{"formula": "TiTaO4", "sg": "Cmmm, No. 65", "xc": "r²SCAN+U", "net spin moment [Bohr magnetons per atom]": 0.00}
{"formula": "V2S9", "sg": "C2/c, No. 15", "xc": "r²SCAN+rVV10", "net spin moment [Bohr magnetons per atom]": 0.00}
{"formula": "TlVCl3", "sg": "P63/mmc", "xc": "r²SCAN+U+rVV10", "net spin moment [Bohr magnetons per atom]": 0.00}
{"formula": "hexagonal cerium(III) oxide", "xc": "r²SCAN+U", "net spin moment [Bohr magnetons per atom]": 0.00}
{"formula": "CsSnVBr6", "sg": "P312, No. 149", "xc": "r²SCAN+U+rVV10", "net spin moment [Bohr magnetons per atom]": 0.00}
{"formula": "CaNi2TeO6", "sg": "R3, No. 146", "xc": "r²SCAN+U", "net spin moment [Bohr magnetons per atom]": 0.00}
{"formula": "Hf5Cu3", "sg": "P4/mmm, No. 123", "xc": "r²SCAN", "net spin moment [Bohr magnetons per atom]": 0.05}
{"formula": "Mn3CrS6", "sg": "R-3, No. 148", "xc": "r²SCAN", "net spin moment [Bohr magnetons per atom]": 1.50}
{"formula": "Ca2AlRhO6", "sg": "P21/c, No. 14", "xc": "r²SCAN", "net spin moment [Bohr magnetons per atom]": 0.20}
{"formula": "K2Cu(SeO3)2", "sg": "C2/m, No. 12", "xc": "r²SCAN+U", "net spin moment [Bohr magnetons per atom]": 0.00}
{"formula": "Co8Ge", "sg": "I4/mmm", "xc": "r²SCAN", "net spin moment [Bohr magnetons per atom]": 1.58}
{"formula": "Rb2LiPuI5", "sg": "Cmc21, No. 36", "xc": "r²SCAN+U", "net spin moment [Bohr magnetons per atom]": 0.67}
{"formula": "VPt7Ge2", "sg": "I4/mmm, No. 139", "xc": "r²SCAN", "net spin moment [Bohr magnetons per atom]": 0.00}
{"formula": "YSc4Zn5", "sg": "P4/mmm, No. 123", "xc": "r²SCAN", "net spin moment [Bohr magnetons per atom]": 0.00}
{"formula": "NaNiIrO4", "sg": "Imma, No. 74", "xc": "r²SCAN+U", "net spin moment [Bohr magnetons per atom]": 0.00}
{"formula": "K3TlU2Se6", "sg": "C2/m", "xc": "r²SCAN+rVV10", "net spin moment [Bohr magnetons per atom]": 0.33}